{"formula": "ScVTa2O8", "sg": "P2", "case": "+3% biaxial strain in the (001) plane, other dimensions held", "xc": "r²SCAN", "remark": "doubtful", "strain energy Es [meV/atom]": 27.14}
{"formula": "Cs₄PtO₄", "sg": "C2/m, No. 12", "case": "(001)-plane biaxial strain: -1.5%", "xc": "r²SCAN", "cell length a [Å]": 10.13, "cell parameter along the b axis [Å]": 6.613, "length of lattice vector c [Å]": 6.720, "D_calc [g cm⁻³]": 6.098, "average nearest-neighbor distance [Å]": 2.383, "shortest O nearest-neighbour distance [Å]": 1.945}